GaN, Zn–vacancy defect pair (Zn(Ga)–V(Ga)), net magnetization 0 μB (q = 0), 1 μB (q = -1), metastable geometry for q = -1 | DD-r2SCAN (remark: the same atoms are lower as another defect) | (0/-1) defect level above the top of the valence band: 2.17 eV | (0/-1) defect level below the bottom of the conduction band: 1.52 eV
ZnF2(110) surface, ligand transfer F* + SiHCl(CH3)2 → H* + SiFCl(CH3)2, which hands H to a top Zn atom (originally bonded to 5 F), surface unit cell of 1.65 nm² | transition-state theory on r2SCAN+rVV10 (remark: this method missed its lab check on barriers; a lower path may exist; the barrier may be largely the molecule's release from another site) | log10 of the gas-surface reaction rate per open site in s⁻¹ at 1 Torr and 250 °C, gas phase as the initial state: -1.9 | log10 of the gas-surface reaction rate per open site in s⁻¹ at 1 Torr and 350 °C, gas phase as the initial state: -1.6 | base-10 logarithm of the forward rate constant in s⁻¹ at 150 °C, with the adsorbed state as the initial state: -3.3 | base-10 logarithm of the forward rate constant in s⁻¹ at 250 °C, with the adsorbed state as the initial state: -0.4 | base-10 logarithm of the forward rate constant in s⁻¹ at 350 °C, with the adsorbed state as the initial state: 1.6
amorphous In-Ga-Zn-O (In:Ga:Zn = 2:3:1), In atom (bonded to 5 O; to 4 O without the defect; 2.80 Å from the defect) at interstitial H (charge -1; as a hydroxyl; nearest metals Ga at 2.3 Å, In at 2.8 Å, In at 2.8 Å, In at 2.9 Å and Ga at 2.9 Å) | r²SCAN (remark: not checked against measurements; a learned potential made the glass; metals trap two of the electrons, and in HSE06 such forms are almost never as stable as charge +1; includes a lasting rearrangement of the glass; without the cell's charged background, about 0.2 eV higher per unit of positive charge; with the core hole its sign may differ) | initial-state In 1s core-level shift (CLS) from the mean In binding energy in the defect-free film: -0.03 eV | initial-state contribution to the In 1s binding energy shift, referenced to the same atom with no defect present: 0.00 eV
elementary step CH3OH* → CH3* + OH* on Mo(321) at an Br precoverage of 6.3 nm⁻², 1.11 nm² surface supercell | harmonic transition-state theory on r2SCAN+rVV10//rev-vdW-DF2 (remark: the same calculation in rev-vdW-DF2 missed its lab check on clean surfaces' barriers; a structure isn't fully relaxed; the layer rearranges into a higher form than its reference, and a lower one may exist; a lower path, on which other bonds change too, may exist; any barrier to entering the layer is left out) | base-10 logarithm of the reaction probability per incident gas molecule at 300 °C, if not blocked by the layer: -1.0
gaseous SO2Cl2, name: sulfuryl chloride | G0W0@ωB97X-D3(BJ)//ωB97X-D3(BJ) | electron binding energy of occupied level 7, numbered downward from the highest with degenerate levels taken together: 14.5 eV | electron binding energy of occupied level 8, numbered downward from the highest with degenerate levels taken together: 17.2 eV | electron binding energy of occupied level 9, numbered downward from the highest with degenerate levels taken together: 18.0 eV | electron binding energy of occupied level 10, numbered downward from the highest with degenerate levels taken together: 18.6 eV
3C-SiC (space group F-43m), F on C's site, net spin 1 μB at charge +2 and 0 μB at charge +1 | DD-r2SCAN | mass-weighted structural difference ΔQ = (Σ mi ΔR_i²)^½ between charge states +2 and +1: 4.40 amu^½ Å | maximum atomic displacement between charge states +2 and +1: 0.72 Å
cubic ZnTe (space group F-43m), shear plane (111), shear direction [-1-12], remaining stresses zero | r²SCAN | lowest Christoffel eigenvalue ρv² over all propagation directions at 31.5% shear strain: -0.2 GPa
Al/1T-ZrS2 monolayer (single adatom) | transition-state theory on HSE06//r2SCAN+rVV10 with r2SCAN+rVV10's prefactor (remark: the same calculation in r2SCAN+rVV10 missed its lab check on barriers; the program warned about an electronic state; may depend on the cell and k-mesh) | hopping rate per path in the easiest direction at 25 °C: 6e+09 s⁻¹ | hopping rate per path in the easiest direction at 100 °C: 2.2e+10 s⁻¹ | hopping rate per path in the easiest direction at 250 °C: 9.7e+10 s⁻¹
orthorhombic ZrSi2 (space group Cmcm), Zr randomly substituted for Si, c = 11.8/100 per lattice site, or 18% relative to Si sites only | r2SCAN on PBEsol geometries (remark: the lattice partly rebuilt itself on relaxing; a cell changed shape, which a film might not allow) | density of states at the Fermi level: 0.41 states/(eV atom)
cubic AlAs (space group F-43m), As PKA, 144-atom simulation box at 0 K, one trajectory at recoil energy 18.8 eV, 4 bonded Al neighbours, knock-on along [0.32 -0.48 1] at 26° to the direction towards one of them, Al atom 2.2 Å forward along the recoil axis and 1.1 Å off it | r2SCAN molecular dynamics | potential energy increase ΔU with respect to the ideal lattice after 676.29 fs: 9.55 eV | potential energy increase ΔU with respect to the ideal lattice after 1012.3 fs: 8.87 eV
tetragonal MoSi2 (space group I4/mmm), cleavage fracture on a (001) plane decorated with C_Si substitutional defects, C11b structure, C sheet of 2.44 nm⁻² or 1 per 4 primitive surface cells, uncharged cell, fracture plane between atomic layers spaced 1.33 Å, Si outermost on each face | RPBE on rescaled r2SCAN geometries (remark: not checked against measurements) | change in work of separation per C solute atom vs. the undoped crystal, without surface relaxation: -1.82 eV | critical stress σc for rigid cleavage, estimated at the r²SCAN peak-stress opening: 28.4 GPa | peak traction change Δσ_max/σ_max,0 relative to the pure crystal (estimated at the r²SCAN peak opening): -11.8 %
additional rhenium atom in the amorphous Ta40W35Si25 matrix, initial guess: largest voids, structure relaxed, mean across sites | RPBE on r2SCAN geometries (remark: the same calculation in r2SCAN missed its lab check; a learned potential made the glass; some hops end in hardly any well; other atoms move most in some hops; the glass settled further at some sites; single hops understate the barrier to diffusion) | lowest single-hop migration barrier: 1.21 eV | solution energy at the transition state of the lowest-barrier hop (bulk Re reference): 1.98 eV
an O vacancy near the interface of monoclinic HfO2(001) on amorphous SiO2, 0.7 Å into the monoclinic HfO2 from interface 1 | r²SCAN (remark: one site in one model; the defect moves or rebonds away from this site; its rebonding leaves an atom further out short of a bond; the same calculation in HSE06 missed its lab check) | +2/0 transition energy with respect to the valence-band top of monoclinic HfO2: 3.81 eV | 0/-1 transition energy with respect to the valence-band top of monoclinic HfO2: 4.12 eV | -1/-2 transition energy with respect to the valence-band top of monoclinic HfO2: 4.47 eV
monoclinic ZrO2 (space group P2_1/c), Cl–Ge defect pair (Cl(O)–Ge(Zr)), lowest-energy configuration for each charge state | HSE (remark: it may have changed its form; not checked against measurements) | (+1/-1) charge transition level above the VBM at -2% biaxial strain in the (001) plane: 4.277 eV
InSb, substitutional Li impurity at the In site, growth conditions chosen to minimise the dopant's formation energy, chemical potentials of -0.98 eV (Li) and -0.41 eV (In) referenced to the elements | r2SCAN+rVV10 with HSE06 band edges (remark: an unsure finite-size correction; not checked against measurements) | formation energy at the VBM for charge state -2: 1.80 eV | formation energy (EF = Eg/2): 1.44 eV
decomposition of surface-bound HCHO to surface-bound HCO and H on Ru(0001) with 5.9 coadsorbed CH3 per nm², 1.02 nm² surface supercell | r2SCAN+rVV10//rev-vdW-DF2 (remark: the same calculation in rev-vdW-DF2 missed its lab check on clean surfaces' barriers; an adsorbed state may be short-lived) | reverse barrier referenced to the products adsorbed separately: 0.67 eV
Pb2ZrTiO6 (space group R3m), Sr on Zr's site | HSE (remark: this charge state isn't settled) | d_min(Sr–O), q = +2: 2.27 Å | off-center displacement of Sr (charge state +2): 0.30 Å | d_min(Sr–O), q = -2: 2.28 Å | off-center displacement of Sr (charge state -2): 0.07 Å
Al3≡N• dangling bond near the Al2O3/Al0.25Ga0.75N(0001) interface, 1.1 Å into the Al0.25Ga0.75N from interface 2, the N face, (000-1), of Al0.25Ga0.75N against Al2O3, total charge 0, reaction: N• + H2 → N-H + H | HISS (remark: one path at one site in one model; not checked against measurements) | E(separated products) − E(separated reactants): -0.32 eV
Si, As–Zn defect pair (As(Si)–Zn(Si)), μ_tot(q = 0) = 1 μB, μ_tot(q = -1) = 0 μB | DD-r2SCAN + one-dimensional multiphonon theory with HSE06 coupling (remark: from an extrapolated curve; other routes probably dominate; such values missed their lab check badly, and real capture can be far faster) | direct nonradiative multiphonon electron capture cross section at T = 300 K, initial charge state 0: 3e-24 cm²
aqueous-phase scission of the hafnium–oxygen bond in HfF3-OHf(OH)3 (a molecular model for HfO2) by the HF2⁻ ion, 3 additional explicit water molecules, 1 M etchant, pathway in which the metal first binds the incoming group | PBE0-D3(BJ)/SMD//B3LYP-D4 (remark: this method missed its lab check; the metal has fewer neighbors than in many solids, so may react far more easily than its film; the metal may hold too few waters; ωB97M-V's barriers on metals are below measured ones; forms with a further bridge, which can be much lower, were left out) | ΔG‡(25 °C, largest rise from reactants or any earlier minimum): 60.0 kJ mol⁻¹ | log₁₀(k_TST/s⁻¹) per bond (25 °C, [etchant] = 1 M): 2.3
polar orthorhombic (Pca21) ZrO2 with Al on 12.5% of the cation sites and compensating vacancies on 3.12% of the O sites, clamped to the polar phase's (001) plane at 0% biaxial strain, in its own lowest orientation, one quasi-random Zr28Al4O62 cell | HSE06 on r2SCAN+rVV10 geometries (remark: not checked against measurements; the best-oriented polar phase is strongly distorted) | calculated band gap (counting any defect levels): 5.4 eV
unsupported (100) thin film of β-phase (C2/m) Ga2O3 with a thickness of 6 cation layers, indexed on a 12.2 × 3.0 × 5.8 Å cell, 2×1 cell, bare, 2 Mg for Ga and 1 O vacancy per 35 Å² cell, dopants in the outermost cation layer | r2SCAN+rVV10 (remark: this method missed its lab check) | segregation energy relative to the film centre, negative if favourable: -0.376 eV per Mg
zinc-blende SiGe, vacancy–O defect pair (V(Si)–O(i)), ordered-alloy cell, N↑ − N↓ equivalent to 0 μB with defect charge 0 and 1 μB with defect charge -1 | r2SCAN + one-dimensional multiphonon theory with HSE06 coupling (remark: the same atoms are lower as another defect; from an extrapolated curve; other routes probably dominate; such values missed their lab check badly, and real capture can be far faster) | direct nonradiative multiphonon electron capture cross section at T = 300 K, initial charge state 0: 7.9e-19 cm²
the reaction cyclo[C(CH3)N(CH3)SiN(CH3)]* → SiN(C(CH3)(NCH3))(CH3)* on Co(0001) | r2SCAN+rVV10//rev-vdW-DF2 (remark: not checked against measurements) | energy of reaction with all species adsorbed separately: -0.28 eV